Calculated properties

According to RPBE, a (121)-oriented surface of thallium nickelate (Pnma) (slab: large) has an O adsorption energy (RPBE) of 2.93 eV. At the DFT-r2SCAN level, lithium tetrasilicate (C2/c) shows a Wulff shape elongation of 1.11, a degree of flatness of the equilibrium particle shape of 3.15, a largest {hkl} Wulff area fraction of 63 %, a Wulff-shape surface energy Σγ_hkl A_hkl/ΣA_hkl of 0.79 J/m^2 and a ΔEf (5 nm particle) of -2.798 eV/atom. According to DFT-r2SCAN, Zr2Tc2C3 (C2/m) has a V/N of 13 A^3/atom. At the DFT-HSE06 level, K2Zn13Se14 (P-4m2) shows a calculated direct band gap of 2.24 eV. According to r2SCANh, Mg8Be8PbSn15P32 (P1) has a formation enthalpy of -0.3 eV/atom. At the r2SCAN+U level, NaFeAs2O7 (P-1) shows a density of 3.87 g/cm3 and a decomposition energy (negative if stable) of 19 meV atom⁻¹. According to DFT-r2SCAN, rutile stannic oxide (P4_2/mnm) has a hole polaron level above the VBM of 1.11 eV and an EST (hole) of 0.19 eV. At the OFR2 level, Tc3Co (P6_3/mmc) shows a V/N of 13 A^3/atom. At the DFT-r2SCAN level, Sn4Os3O14 (Cmmm) shows a net magnetization of 0.0 μ_B/atom. According to DFT-HSE06, MgZn2WO6 (R3) has a calculated direct band gap of 4.51 eV and a calculated band gap with SOC of 4.12 eV. According to DFT-r2SCAN, K4Pd2GeSi9S24 (P4/n) has a net magnetization of 0.0 μ_B/atom. At the DFT-HSE06 level, BeAlRhO4 (Pnma) shows a net magnetization of 0.0 μ_B/atom. At the r2SCAN+rVV10 level, HgCdBe3Se5 (C222_1) shows a shallow-donor binding energy in the hydrogenic effective-mass approximation of 26.8 meV, an orbit radius of a donor electron in the hydrogenic model of 25.1 Å and a static dielectric constant for point-charge screening of 10.7. According to DFT-r2SCAN, NiSn(BO3)2 (R-3) has a rigidity modulus of 92 GPa and a modulus of elasticity in tension of 236 GPa. At the RPBE level, a (0001)-oriented surface of CoMn2Rh3O8 (R-3m) shows an O adsorption energy (RPBE) of 1.23 eV, a ΔE_CO* (RPBE) of -0.93 eV and a difference in adsorption energy (O minus CO) calculated with the RPBE functional of 2.15 eV. At the DFT-r2SCAN level, TiTaReIn (P4/nmm) shows a V/N of 18 A^3/atom. According to r2SCAN+rVV10, Ta11Pd20Hg8 (Imm2) has a density of 14.23 g/cm3, a decomposition energy (negative if stable) of 29 meV atom⁻¹, an E_coh per atom of 5.12 eV/atom and a Fermi-level density of states of 0.53 per eV per atom. According to DFT-r2SCAN, Mo2Tc2C3 (P-6m2) has a formation enthalpy of -0.1 eV/atom. According to r2SCAN+rVV10, IrBe2Al (Fm-3m) has a density of 9.03 g/cm3, a decomposition energy (negative if stable) of 311 meV atom⁻¹, an E_coh per atom of 5.19 eV/atom and a Fermi-level density of states of 0.33 per eV per atom. According to DFT-r2SCAN, SrCaU2O8 (C2/m) has a rigidity modulus of 61 GPa and a modulus of elasticity in tension of 160 GPa. At the DFT-r2SCAN level, MgHgSi2P4 (I-4) shows an electronic dielectric permittivity εel (r2SCAN meta-GGA) of 9.74. At the DFT-r2SCAN level, TiGaAl2 (I4/mmm) shows a calculated VBM–CBM gap of 0.0 eV. According to r2SCAN+rVV10, PbLa2Sb2Te3 (P4/nmm) has a density of 7.28 g/cm3, a decomposition energy (negative if stable) of 18 meV atom⁻¹, an E_coh per atom of 4.31 eV/atom and a Fermi-level density of states of 0.18 per eV per atom. At the DFT-HSE06 level, Rb2MoO4 (Fd-3m) shows a calculated direct band gap of 6.18 eV and a calculated band gap with SOC of 6.12 eV. At the DFT-r2SCAN level, a (001)-oriented surface of Ni3Be2 (I4/mmm) shows a H2O adsorption energy ΔE_ads in the molecular state from r2SCAN of -0.55 eV. At the DFT-r2SCAN level, the (101) surface of Y3NiSn2 (Pnma) shows a CH4 adsorption energy ΔE_ads in the molecular state from r2SCAN of -0.22 eV. According to a learned potential, on slabs that it relaxed and DFT didn't, In17N12 (R3m) has an area-weighted surface energy of the Wulff shape (MLIP-relaxed slabs, no DFT relaxation) of 0.84 J/m^2, an area fraction of the dominant facet family in the Wulff shape (MLIP-relaxed slabs, no DFT relaxation) of 58 %, a Wulff shape flatness (MLIP-relaxed slabs, no DFT relaxation) of 2.55, an elongation of the Wulff construction from slabs optimized with a machine learning interatomic potential but not with DFT of 1 and a sphericity of the equilibrium crystal shape from slabs relaxed with a machine-learning potential rather than DFT of 0.77. According to DD-r2SCANH with spin-orbit coupling, Ge2SiO6 (P42/mnm) has a calculated VBM–CBM gap of 6.2 eV. According to r2SCAN+rVV10, the (331) surface of luzonite-type In3GaAs4 (P-43m) (remark: may be polar) has a surface energy per unit area of 0.9 J/m^2. At the DFT-r2SCAN level, CoSnTe (Pbca) shows a formation enthalpy of -0.1 eV/atom. According to r2SCAN+U, Ba12CoMo11O48 (C2) (element: O, face: (0 1 0)) has an O vacancy formation energy E_vac at the surface of -0.56 eV. According to DFT-r2SCAN, a (100)-oriented surface of Ni2Pt3Hg2 (Cmmm) (slab: large) has an O adsorption energy (r2SCAN) of 2.30 eV, an OOH adsorption energy (r2SCAN) of 3.99 eV and an E_ads(O) − E_ads(OOH) (r²SCAN) of -1.69 eV.